Computed values

formula, symmetry, method, remark, highest zone-center phonon [cm⁻¹]
HfTi2B4, Immm, MACE-MPA-0 (machine-learned potential), without LO-TO splitting, 692
VNi, P4/mmm, PBEsol, without LO-TO splitting, 284